gas-phase reaction SiHMe3 + NH3 → SiHMe2(NH2) + CH4 by CCSD(T)//PBE0-D3(BJ) => reaction enthalpy at 298 K -56.4 kJ/mol
TiN(111)/Hf$_{0.5}$Zr$_{0.5}$O$_2$ (orthorhombic)/TiN(111) + 5.6 O/nm², O atom (bonded to 3 Ti at 2.19 to 2.21 Å and 2 Zr at 2.32 to 2.39 Å; 3.0 Å from the defect's centre; 1.4 Å outside the electrode's outer plane that the polarization points away from) at C on O's site (1.4 Å outside the electrode's outer plane that the polarization points away from) in a stack by PBEsol ΔSCF on r2SCAN geometries (remark: atoms' shifts narrowly missed their lab check; one small model of the interface; the oxide has a head-to-head domain wall) => core-level O 1s binding-energy shift (relative to the same atom without the defect) -0.17 eV, initial-state part of the O 1s shift (relative to the same atom without the defect) -0.11 eV, final-state (screening) part of the O 1s shift (relative to the same atom without the defect) -0.06 eV
dissociative (e,2e) ionization of gas-phase IrH(CO)$_4$ to CO⁺ and neutral IrH(CO)$_3$ by ωB97M-V//ωB97X-D3(BJ) (remark: not checked against measurements) => thermochemical threshold energy at 0 K 15.34 eV
AlCu [C2/m], (310) surface plane, outer planes as cut: Cu/Al/Cu/Cu at depths of 0.0/0.3/0.6/0.8 Å, axes: 12.1 × 4.1 × 6.9 Å by RPBE//rev-vdW-DF2 (remark: not checked against measurements) => surface energy (at mid-range chemical potentials) 1.33 J/m2